Formula; System; Theory; Remark; Initial-state O 1s binding energy relative to the average for oxygen in the defect-free film [eV]; O 1s BE shift (initial state only, same atom, defective minus pristine) [eV]
InGaZnO₄ (amorphous, quench rate = 270 K/ps); "O atom (bonded to 2 In and 1 Ga; 1.85 Å from the defect) at an O vacancy holding two H (charge +2; as one H on metal and a hydroxyl; the missing O was bonded to 2 Ga and 1 Zn; nearest metals Ga at 1.8 Å, Zn at 1.9 Å, Ga at 2.4 Å, In at 2.8 Å and Zn at 3.6 Å)"; r²SCAN; "not checked against measurements; a learned potential made the glass; includes a lasting rearrangement of the glass; without the cell's charged background, about 0.2 eV higher per unit of positive charge; with the core hole its sign may differ"; 0.13; 0.43
In₂O₃ (amorphous); "O atom (bonded to 3 In; 2.04 Å from the defect) at interstitial H (charge +1; as a hydroxyl; nearest metals In at 2.5 Å, In at 2.6 Å, In at 2.9 Å, In at 3.1 Å and In at 3.3 Å)"; r²SCAN; "not checked against measurements; a learned potential made the glass; the structure isn't a minimum in HSE06; without the cell's charged background, about 0.2 eV higher per unit of positive charge; with the core hole its sign may differ"; 0.30; 0.27
amorphous In-Ga-Zn-O (In:Ga:Zn = 1:3:6); "O atom (bonded to 1 Ga and 2 Zn; 3.46 Å from the defect) at an O vacancy (charge 0; the missing O was bonded to 2 Ga and 1 Zn; nearest metals Ga at 1.3 Å, Ga at 1.7 Å, Zn at 2.3 Å, Ga at 3.1 Å and Zn at 3.1 Å)"; r²SCAN; "not checked against measurements; a learned potential made the glass; with the core hole its sign may differ"; -0.27; -0.15
amorphous In-Ga-Zn-O (In:Ga:Zn = 2:2:1); "O atom (bonded to 3 In and 1 Zn; to 3 In without the defect; 3.15 Å from the defect) at interstitial H (charge -1; as a hydroxyl; nearest metals Zn at 2.6 Å, In at 2.7 Å, In at 2.8 Å, In at 3.0 Å and Ga at 3.2 Å)"; r²SCAN; "not checked against measurements; a learned potential made the glass; metals trap two of the electrons, and in HSE06 such forms are almost never as stable as charge +1; includes a lasting rearrangement of the glass; without the cell's charged background, about 0.2 eV higher per unit of positive charge; with the core hole its sign may differ"; -0.41; -0.37
amorphous In-Ga-Zn-O (In:Ga:Zn = 5:1:3); "O atom (bonded to 3 In and 1 Zn; 3.62 Å from the defect) at interstitial H (charge +1; as a hydroxyl; nearest metals Zn at 2.3 Å, Zn at 2.6 Å, In at 2.6 Å, In at 2.6 Å and Ga at 2.8 Å)"; r²SCAN; "not checked against measurements; a learned potential made the glass; without the cell's charged background, about 0.2 eV higher per unit of positive charge; with the core hole its sign may differ"; -0.09; -0.03
non-crystalline In-Ga oxide of metal composition In:Ga = 1:2; "O atom (bonded to 1 In and 2 Ga; 3.96 Å from the defect) at an O vacancy holding one H (charge -1; as H on metal; the missing O was bonded to 2 In and 1 Ga; nearest metals Ga at 1.5 Å, In at 2.0 Å, In at 2.4 Å, Ga at 3.0 Å and Ga at 3.4 Å)"; r²SCAN; "not checked against measurements; a learned potential made the glass; metals trap two of the electrons, and in HSE06 such forms are almost never as stable as charge +1; without the cell's charged background, about 0.2 eV higher per unit of positive charge; with the core hole its sign may differ"; -0.10; -0.01
amorphous In-Ga-Zn-O (In:Ga:Zn = 1:2:1); "O atom (bonded to 1 In and 2 Ga; 2.68 Å from the defect) at interstitial H (charge +1; as a hydroxyl; nearest metals Zn at 2.4 Å, In at 2.6 Å, In at 2.6 Å, Ga at 2.9 Å and Ga at 3.0 Å)"; r²SCAN; "not checked against measurements; a learned potential made the glass; without the cell's charged background, about 0.2 eV higher per unit of positive charge; with the core hole its sign may differ"; 0.43; 0.10
amorphous In-Ga-Zn-O (In:Ga:Zn = 1:1:2); "O atom (bonded to 2 In, 1 Ga and 1 Zn; to 2 In and 1 Ga without the defect; 3.46 Å from the defect) at an O vacancy (charge 0; the missing O was bonded to 1 In and 3 Zn; nearest metals In at 1.6 Å, Zn at 1.8 Å, Zn at 2.3 Å, Zn at 2.4 Å and Ga at 3.6 Å)"; r²SCAN; "not checked against measurements; a learned potential made the glass; with the core hole its sign may differ"; 0.03; 0.11
amorphous In-Ga-Zn-O (In:Ga:Zn = 2:1:1); "O atom (bonded to 1 In, 2 Ga and 1 Zn; 3.44 Å from the defect) at an O vacancy holding one H (charge -1; as H on metal; the missing O was bonded to 1 Ga and 2 Zn; nearest metals Zn at 1.6 Å, Ga at 1.6 Å, Zn at 2.2 Å, Zn at 2.6 Å and In at 3.3 Å)"; r²SCAN; "not checked against measurements; a learned potential made the glass; the structure isn't a minimum in HSE06; it may ionize in a larger cell; metals trap two of the electrons, and in HSE06 such forms are almost never as stable as charge +1; without the cell's charged background, about 0.2 eV higher per unit of positive charge; with the core hole its sign may differ"; 0.06; -0.12
amorphous In-Ga-Zn-O (In:Ga:Zn = 1:4:1); "O atom (bonded to 1 In and 2 Ga; 2.63 Å from the defect) at an O vacancy holding two H (charge +2; as one H on metal and a hydroxyl; the missing O was bonded to 1 In and 2 Ga; nearest metals Ga at 1.6 Å, Ga at 2.0 Å, In at 2.6 Å, Ga at 3.2 Å and Ga at 3.3 Å)"; r²SCAN; "not checked against measurements; a learned potential made the glass; without the cell's charged background, about 0.2 eV higher per unit of positive charge; with the core hole its sign may differ"; -0.19; 0.04
amorphous Ga-Zn oxide (Ga:Zn = 1:2); "O atom (bonded to 1 Ga and 2 Zn; to 1 Ga and 3 Zn without the defect; 3.48 Å from the defect) at interstitial H (charge -1; as a hydroxyl; nearest metals Ga at 2.3 Å, Zn at 2.3 Å, Zn at 2.4 Å, Zn at 2.6 Å and Zn at 2.7 Å)"; r²SCAN; "not checked against measurements; a learned potential made the glass; metals trap two of the electrons, and in HSE06 such forms are almost never as stable as charge +1; includes a lasting rearrangement of the glass; without the cell's charged background, about 0.2 eV higher per unit of positive charge; with the core hole its sign may differ"; -0.05; -0.45
amorphous In-Ga-Zn-O (In:Ga:Zn = 1:1:4); "O atom (bonded to 1 Ga and 3 Zn; 3.53 Å from the defect) at interstitial H (charge -1; as a hydroxyl; nearest metals Zn at 2.3 Å, In at 2.6 Å, Ga at 2.7 Å, In at 2.8 Å and Ga at 2.8 Å)"; r²SCAN; "not checked against measurements; a learned potential made the glass; it may ionize in a larger cell; metals trap two of the electrons, and in HSE06 such forms are almost never as stable as charge +1; without the cell's charged background, about 0.2 eV higher per unit of positive charge; with the core hole its sign may differ"; -0.36; -0.13